Calculated properties

r2SCAN run on Sn₄Ge₉Si₃ (P1), indium-on-germanium substitution (In_Ge) (site 7 of 9), 1 out of 18 (remark: doubtful) finished: substitution energy = 0.50 eV
PBEsol run on BaB₂GeO₆ (R3̄), nitrogen-on-oxygen substitution (N_O), 1 out of 24 finished: substitution energy = 4.86 eV
HSE06 run on hexagonal ScRuSi, tin-on-silicon substitution (Sn_Si) (9-fold site), 1 out of 9 finished: substitution energy = 1.23 eV
r2SCAN run on Ni₆SnSe₂ (Cm), bismuth-on-tin substitution (Bi_Sn), 1 out of 4 finished: substitution energy = 1.56 eV
r2SCAN run on Y₂PtAl₆Ge₄ (R3̄m), silicon-on-germanium substitution (Si_Ge) (7-fold site), 1 out of 16 finished: substitution energy = 0.27 eV
LDA run on tialite (Al₂TiO₅), selenium-on-oxygen substitution (Se_O) (next to 2 Al and 1 Ti), 1 out of 30 (remark: doubtful: it includes the strain energy of another functional's geometry) finished: substitution energy = 6.61 eV
HSE06 run on Sr₂Ag₄BiSb₃ (C222), silicon-on-antimony substitution (Si_Sb) (4-fold site), 1 out of 9 (remark: doubtful: it includes the strain energy of another functional's geometry) finished: substitution energy = 1.07 eV
optPBE-vdW run on MgTiF₆ (R3̄), zirconium-on-titanium substitution (Zr_Ti), 1 out of 4 (remark: doubtful: it includes the strain energy of another functional's geometry) finished: substitution energy = -1.74 eV
r2SCAN+rVV10 run on TiWCr2N2 (P4mm), O substituting for N (next to 1 Cr, 1 Ti and 4 W), 1 in 8 finished: substitution energy = -0.66 eV
PBEsol run on layered hexagonal MgMoN₂, antimony-on-magnesium substitution (Sb_Mg), 1 out of 8 finished: substitution energy = 7.01 eV
HSE06 run on bandylite (H₄CuBO₄Cl), aluminum-on-boron substitution (Al_B), 1 out of 4 (remark: doubtful: it includes the strain energy of another functional's geometry) finished: substitution energy = -1.09 eV
LDA run on Nb3In (Pm-3n), Zr substituting for In, 1 in 8 (remark: doubtful: it includes the strain energy of another functional's geometry) finished: substitution energy = -0.07 eV